crystal & symmetry & method & remark & d31 coefficient [pC/N] & d32 coefficient [pC/N] & d33 coefficient [pC/N] & d34 coefficient [pC/N] & d35 coefficient [pC/N] & d36 coefficient [pC/N] \\
\hline
triclinic BaCoRhO$_6$ & P1, no. 1 & r2SCAN+U and HSE06 & signs depend on the cell's orientation & 2.1 & -2.3 & 0.6 & 0.4 & -2.3 & -1.4 \\